When HfZrSe4 (C2/m) is calculated with r²SCAN+rVV10, the b-axis electron effective mass is 0.33 m₀, the effective mass of electrons at an angle of 3° to the crystallographic c axis is 0.38 m₀ and the conduction-band effective mass 3° off the bc-plane normal is 0.85 m₀. We ran DFT-r2SCAN on trigonal CaAl₂Si₂O₈ (P3̄c1) and found that its effective mass of electrons in the (001) plane is 0.46 m₀ and its electron effective mass along c is 0.51 m₀. We ran DFT-r2SCAN on monoclinic Gd₃ONSe₂ (C2/m) and found that its b-axis electron effective mass is 0.40 m₀, its electron effective mass along a direction 3° from [100] is 3.2 m₀ and its electron m* at 3° relative to the a–b plane normal is 27 m₀. We ran DFT-r2SCAN on Zn2OSe (I-42d) and found that its effective mass of electrons in the (001) plane is 0.15 m₀ and its electron effective mass along c is 0.13 m₀. When La2MgGeO6 (R-3) is calculated with DFT-r2SCAN, the effective mass of electrons in the (001) plane is 2.1 m₀ and the electron effective mass along c is 1.9 m₀. When MgNb4VO12 (P1) is calculated with r²SCAN+U, the electron effective mass at 2° from the b axis is 0.88 m₀, the conduction-band effective mass 2° off the bc-plane normal is 1.4 m₀ and the effective mass of electrons along the ab-plane normal is 16 m₀. We ran DFT-r2SCAN on trigonal YAg₃Se₃ (P3̄1m) and found that its effective mass of electrons in the (001) plane is 0.19 m₀ and its electron effective mass along c is 0.13 m₀. When orthorhombic Rb₂SnBr₃Cl (Immm) is calculated with r²SCAN+rVV10, the b-axis electron effective mass is 0.070 m₀ and the electron effective mass along the a axis is 0.96 m₀. When NaInTe (Cmcm) is calculated with r²SCAN+rVV10, the electron effective mass along c is 0.052 m₀, the electron effective mass along the a axis is 0.91 m₀ and the b-axis electron effective mass is 1.1 m₀. We ran r²SCAN+rVV10 on tetragonal Rb₄AsCl (I4₁/amd) and found that its effective mass of electrons in the (001) plane is 0.24 m₀ and its electron effective mass along c is 0.18 m₀. When rhombohedral Na₄Pt₃O₈ (R3̄m) is calculated with DFT-r2SCAN, the effective mass of electrons in the (001) plane is 1.2 m₀ and the electron effective mass along c is 2.1 m₀. We ran r²SCAN+U on InCrO4 (Cmcm) and found that its electron effective mass along the a axis is 3.0 m₀, its b-axis electron effective mass is 6.4 m₀ and its electron effective mass along c is 19 m₀. We ran r²SCAN+rVV10 on orthorhombic BaFe₂Se₃ (Pmc2₁) and found that its electron effective mass along c is 15 m₀, its electron effective mass along the a axis is 29 m₀ and its b-axis electron effective mass is 44 m₀. We ran DFT-r2SCAN on Rb2CdSnO4 (I-4) and found that its effective mass of electrons in the (001) plane is 0.39 m₀ and its electron effective mass along c is 0.37 m₀. We ran r²SCAN+rVV10 on orthorhombic NdErSe₃ (Cmcm) and found that its electron effective mass along the a axis is 0.39 m₀, its electron effective mass along c is 0.63 m₀ and its b-axis electron effective mass is 0.81 m₀. We ran DFT-r2SCAN on NaInSi₂O₆ pyroxene and found that its conduction-band effective mass 4° off the bc-plane normal is 0.42 m₀, its b-axis electron effective mass is 0.44 m₀ and its effective mass of electrons at an angle of 4° to the crystallographic c axis is 0.48 m₀. When tetragonal LiAgPdCl₆ (P4₂nm) is calculated with DFT-r2SCAN, the effective mass of electrons in the (001) plane is 0.57 m₀ and the electron effective mass along c is 22 m₀. When Cs2Ag2TiSe4 (C222) is calculated with r²SCAN+rVV10, the electron effective mass along the a axis is 0.72 m₀, the b-axis electron effective mass is 0.94 m₀ and the electron effective mass along c is 1.1 m₀. We ran DFT-r2SCAN on Na2GeS3 (P21/c) and found that its conduction-band effective mass 4° off the bc-plane normal is 0.60 m₀, its b-axis electron effective mass is 0.62 m₀ and its effective mass of electrons at an angle of 4° to the crystallographic c axis is 0.76 m₀. We ran DFT-r2SCAN on orthorhombic SrCaBiSbO₆ (P222) and found that its electron effective mass along the a axis is 0.50 m₀, its b-axis electron effective mass is 0.51 m₀ and its electron effective mass along c is 0.63 m₀. We ran r²SCAN+rVV10 on C17H17ClN2O2 (Pc) and found that its b-axis electron effective mass is 18 m₀ and its electron effective mass along c is 26 m₀. When rhombohedral Cd₂GeI₆ (R3̄m) is calculated with r²SCAN+rVV10, the effective mass of electrons in the (001) plane is 0.44 m₀ and the electron effective mass along c is 1.0 m₀. We ran r²SCAN+rVV10 on tetragonal Cs₂AuICl₆ (I4/mmm) and found that its effective mass of electrons in the (001) plane is 0.17 m₀ and its electron effective mass along c is 3.3 m₀. We ran r²SCAN+U+rVV10 on monoclinic CsMgVBr₆ (C2) and found that its conduction-band effective mass 2° off the bc-plane normal is 4.0 m₀ and its b-axis electron effective mass is 6.5 m₀.